{"formula": "intermetallic Nb₂RuCo₃", "sg": "P6₃/mmc, No. 194", "case": "(10-10)-oriented surface, thickness t = 12.4 Å", "xc": "PET-OMat-S (machine-learned potential)", "specific surface energy [J/m²]": 2.44}
{"formula": "intermetallic Ta₄Mo", "sg": "R-3m, No. 166", "case": "(0001)-oriented surface, thickness t = 9.4 Å", "xc": "HSE", "work function [eV]": 3.56}
{"formula": "LaRhP", "sg": "I41md", "case": "Sb substituting for P, 1 in 10", "xc": "r²SCAN", "electronic DOS in a window of about ±0.4 eV centered on the Fermi energy [states/eV per atom]": 0.544}
{"formula": "Zr2Si", "sg": "I4/mcm", "case": "Re substituting for Si, 12.5% Re", "xc": "HSE", "electronic DOS in a window of about ±0.4 eV centered on the Fermi energy [states/eV per atom]": 0.573}
{"formula": "barium strontium sulfide BaSr₂S₃", "sg": "C2/c, No. 15", "xc": "r2SCAN+D3(BJ)+SOC", "ΔE_f [eV atom⁻¹]": -2.54}
{"formula": "Y₄SiSb₂", "sg": "I-42d, No. 122", "case": "Bi substituting for Sb, 1-in-8 replacement", "xc": "r²SCAN", "electronic DOS in a window of about ±0.4 eV centered on the Fermi energy [states/eV per atom]": 0.767}
{"formula": "gold cadmium gallium oxide AuCd₂GaO₄", "sg": "Aem2, No. 39", "xc": "GGA-PBEsol", "calculated electronic band gap [eV]": 0.00}
{"formula": "intermetallic ScVAu₄", "sg": "P4/mmm, No. 123", "xc": "r²SCAN", "magnetic moment [μ_B/atom]": 0.33}
{"formula": "intermetallic VZn₃Pt₅", "sg": "Imm2, No. 44", "xc": "HSE", "electronic DOS in a window of about ±0.4 eV centered on the Fermi energy [states/eV per atom]": 0.439}
{"formula": "ordered Ba₀.₂₅Sr₀.₇₅S", "sg": "P4/mmm, No. 123", "xc": "GGA-PBEsol", "remark": "doubtful", "conduction-band effective mass [m₀]": 0.42}
{"formula": "VPd", "sg": "Pnma", "case": "(110) surface, 5.9 Å film", "xc": "GGA-PBEsol", "calculated electronic band gap [eV]": 0.00}
{"formula": "hafnium gallium nitride Hf₁₀Ga₆N", "sg": "P-31m, No. 162", "case": "(10-11)-oriented surface, thickness t = 8.7 Å", "xc": "r²SCAN", "electronic DOS in a window of about ±0.2 eV centered on the Fermi energy [states/eV per atom]": 0.804}
{"formula": "niobium titanium carbide Nb₂Ti₃C₅", "sg": "C2/m, No. 12", "case": "(100)-oriented surface, thickness t = 8.9 Å", "xc": "DFT-LDA", "remark": "doubtful: it includes the strain energy of another functional's geometry", "specific surface energy [J/m²]": 4.22}
{"formula": "Na2CdSnCl6", "sg": "R3", "case": "neutral Sn-on-Na antisite (site 2 of 2), 30-atom cell", "xc": "DD-RSH-CAM", "remark": "doubtful: the cell may not be fully relaxed", "calculated maximum gap around the Fermi energy [eV]": 3.007, "max. atomic spin moment m_s [μB]": 0.302}
{"formula": "Hg₃CdSe₂S₂", "sg": "Cmm2, No. 35", "xc": "HSE", "calculated electronic band gap [eV]": 0.49}
{"formula": "K₂CN₂", "sg": "C2/m, No. 12", "case": "(100)-oriented surface, thickness t = 5.4 Å", "xc": "r2SCAN+D3(BJ)", "specific surface energy [J/m²]": 0.35}
{"formula": "calcium manganese oxide Ca₂Mn₃O₈", "sg": "C2/m, No. 12", "xc": "HSE", "remark": "not the ground state", "calculated electronic band gap [eV]": 3.44}
{"formula": "beryllium cadmium selenide Be₂CdSe₃", "sg": "Fdd2, No. 43", "xc": "PET-OMAD-S+D3(BJ) (machine-learned potential)", "bulk modulus B_0 [GPa]": 70}
{"formula": "MgIn2Se4", "sg": "I-42m", "case": "(101) surface, 10.3 Å film", "xc": "r²SCAN", "E_vac − E_CBM [eV]": 4.61}
{"formula": "indium tantalum oxide InTaO₃", "sg": "C2/m, No. 12", "xc": "HSE", "remark": "doubtful: it includes the strain energy of another functional's geometry", "ΔE_f [eV atom⁻¹]": -2.27}
{"formula": "delta-Al₃Pd₂", "sg": "P-3m1, No. 164", "case": "(11-20)-oriented surface, thickness t = 8.4 Å", "xc": "GGA-PBEsol", "work function [eV]": 4.75}
{"formula": "strontium calcium magnesium phosphide SrCaMgP₂", "sg": "Cmc2₁, No. 36", "xc": "HSE", "calculated electronic band gap [eV]": 1.84}
{"formula": "SrAl2Te4", "sg": "Cccm", "xc": "GGA-PBEsol", "calculated maximum gap around the Fermi energy [eV]": 1.396, "calculated E_gap (HOMO-LUMO) [eV]": 1.396}
{"formula": "intermetallic IrCo₂AgAl₄", "sg": "R-3m, No. 166", "case": "(11-20)-oriented surface, thickness t = 10.4 Å", "xc": "r²SCAN", "specific surface energy [J/m²]": 1.59}